Calculated properties

At the r2SCAN+rVV10 level, TiGeO3 in R-3 shows a magnetic moment of 0.0 μB per atom. At the PBE level, Hf3Nb2Ga3 in P63/mcm shows a magnetic moment of 0.0 μB per atom. According to r2SCAN+rVV10, PbGd4O4Br in P42/mmc has a magnetic moment of 0.0 μB per atom. According to r2SCAN, La3Ru2Si3 in Cmcm has a magnetic moment of 0.0 μB per atom. At the r2SCAN level, Sc2NiAs in P21/m shows a magnetic moment of 0.1 μB per atom. According to r2SCAN, CuNbS2 in P-6m2 has a magnetic moment of 0.0 μB per atom. According to r2SCAN, elpasolite-type (NH4)2NaVF6 (remark: the magnetic order is undecided) has a magnetic moment of 0.0 μB per atom. At the PBE level, LuCo2Ge2 in I4/mmm shows a magnetic moment of 0.0 μB per atom. At the r2SCAN+rVV10 level, SrThTe2 in R-3m shows a magnetic moment of 0.0 μB per atom. According to r2SCAN+rVV10, NiIrPS3 in Pmn21 has a magnetic moment of 0.0 μB per atom. At the r2SCAN level, Cs2NaCrF5 in P4/mmm shows a magnetic moment of 0.0 μB per atom. According to r2SCAN, Au2MnAl in Pmma has a magnetic moment of 0.0 μB per atom. In experiments on Au2MnAl (L2_1, Fm-3m), the saturation moment per atom is 1.05 μB. According to r2SCAN, hcp ruthenium has a magnetic moment of 0.0 μB per atom. At the r2SCAN+rVV10 level, W2Te3Se in R3m shows a magnetic moment of 0.0 μB per atom. According to HSE06, KCu2TaSe4 in Ama2 has a magnetic moment of 0.0 μB per atom. At the r2SCAN+U level, KSrCoF6 in P-1 shows a magnetic moment of 0.0 μB per atom.